Calculated properties

* RuCo2IrSi8 (Cmmm, #65): PBEsol (remark: doubtful: the cell and its end members may not have kept one structure) alloy formation enthalpy from the Cmmm parent compounds RuCo3Si8 and RuIr3Si8 -4.995 meV atom⁻¹
* RuCoIr2Si8 (Cmmm, #65): PBEsol (remark: doubtful: the cell and its end members may not have kept one structure) alloy formation enthalpy from the Cmmm parent compounds RuCo3Si8 and RuIr3Si8 8.404 meV atom⁻¹